First-principles data

Zr2Ni3Sn2 [R3m] by PET-OMat-S (machine-learned potential) (remark: without LO-TO splitting) => highest phonon wavenumber at q = 0 (without LO–TO splitting) 206 cm⁻¹
Ti2ZnO(001) slab [Cmcm], 4.1 Å thick film by v2-sregTM => calculated bandgap energy 0.00 eV
BaGaGeH [P3m1], neutral H vacancy (V_H), 36-atom cell, chemical potentials of the pure elements by PET-OMAD-S (machine-learned potential) => ΔEf 0.45 eV
YScRuAg(110) slab [P4mm], 7.0 Å thick film by HSE12s+SOC (remark: doubtful: it includes the strain energy of another functional's geometry) => E_surf 1.43 J/m²
Cu3Sn [P63/mmc], Cu-site Hf (Hf_Cu), 1/18 substitution by r²SCAN+SOC => density of electronic states g(E) within roughly 0.4 eV on either side of the Fermi level 0.275 states/eV per atom
CrMoCN [P3m1], (11-20) surface, 4.2 Å film by r²SCAN+rVV10 (remark: doubtful: it includes the strain energy of another functional's geometry) => E_surf 3.09 J/m²
LaPdGeN [P4/nmm] by PET-MAD-S 1.6 (machine-learned potential) => bulk modulus K 116 GPa
V8W5 [R-3m] by r²SCAN => unit-cell parameter a 4.938 Å, c 26.63 Å
BiSb2GaSe6 [Cm], two-dimensional structure, 1 layer thick by rVV10 => cleavage energy 0.40 J/m²
NaLiTiCrSe4 [P2/m] by SevenNet-0 (machine-learned potential) => volume per atom 20.1 Å³ per atom
MgZn2Cd2HgTe6 [Cm] by PET-OMat-S+D3(BJ) (machine-learned potential) => volume per atom 32.2 Å³ per atom
Cd2Si2Sb3As [C2] by SevenNet-l3i5 (machine-learned potential) => enthalpy of formation 0.03 eV atom⁻¹
Pd4Ag [C2/m], Pd-site In (In_Pd) (next to 4 Ag and 8 Pd), 1/28 substitution by PBEsol (remark: doubtful: it relaxed to a cell whose proportions differ from the given one's by over 8%) => density of electronic states g(E) within roughly 0.4 eV on either side of the Fermi level 1.300 states/eV per atom
Ba3HfTi2O9 [Amm2] by MACE-MPA-0+D3(BJ) (machine-learned potential) => bulk modulus K 130 GPa
BaZrP2(11-20) slab [R-3m], 9.8 Å thick film by PBEsol => calculated bandgap energy 0.00 eV
Ti3GaC [P4/mbm] by HISS => calculated bandgap energy 0.00 eV
In2Al2BAs5(11-20) slab [R3m], 8.0 Å thick film by HISS => calculated bandgap energy 1.84 eV
ST12 germanium, substitutional Se dopant (Se_Ge) (site 1 of 2), 1/48 substitution by r²SCAN+rVV10 (remark: doubtful: it includes the strain energy of another functional's geometry) => ΔE_sub 1.01 eV
Ir8Cu [I4/mmm] by PET-MAD-S 1.6 (machine-learned potential) => volume per atom 14.0 Å³ per atom
Y3Ag2Al7 [C2/m], Ni substituting for Al (6-fold site), 1 in 21 by r²SCAN => unit-cell parameter a 9.571 Å, b-axis lattice constant 5.526 Å, c 9.259 Å, mean dopant-site bond length (CN = 6) 2.580 Å, relative variation of the volume per atom -0.998 %
Ta4Ga2N [Pbam] by vdW-DF-C09 => density of electronic states g(E) within roughly 0.4 eV on either side of the Fermi level 0.395 states/eV per atom
RhPd8 [I4/mmm] by vdW-DF2 => density of electronic states g(E) within roughly 0.2 eV on either side of the Fermi level 2.159 states/eV per atom
Ti3Al7 [P-1], neutral Al vacancy (V_Al) (site 1 of 4), Al-rich limit, 30-atom supercell by LDA (remark: doubtful: it includes the strain energy of another functional's geometry) => ΔEf 1.98 eV
Y3PtAl3Ge2 [P-62m] by MACE-MPA-0 (machine-learned potential) => enthalpy of formation -0.91 eV atom⁻¹
SrCaMgAsSb [Cmc21] by PBEsol => conduction-band effective mass 0.28 m_e
YWN3 [C2/c] by r²SCAN => volume per atom 15.2 Å³ per atom
PbSn2S3 [P-3m1], (11-20) surface, 4.1 Å film by PBEsol => ⟨dNN⟩ 2.626 Å, slab thickness d between the centres of the outermost atoms 2.152 Å, shortest interatomic distance d_min 2.607 Å
GaAl4As4Sb [Cm] by HSE06 => conduction-band effective mass 0.12 m_e
Ti2VPtN [Cmmm] by rMS-RPBEl (remark: doubtful: the average over energy may be far from the value at the Fermi level itself, and can even change the other way) => density of electronic states g(E) within roughly 0.4 eV on either side of the Fermi level 0.733 states/eV per atom
BaCu2In [R-3m] by HISS+SOC => calculated bandgap energy 0.00 eV
TaMo3ReS10 [Cm], two-dimensional structure, 2 ML by r²SCAN+D3(BJ) (remark: doubtful) => EA 4.86 eV
MgCd3Zn2O6 [R3], Cd-site Ag (Ag_Cd), 1/12 substitution by HSE06 => calculated widest DOS gap near the Fermi level EF 1.295 eV, calculated HOMO-LUMO gap 1.295 eV, total spin magnetic moment of the cell 1 μB, maximum site-projected spin moment 0.384 μB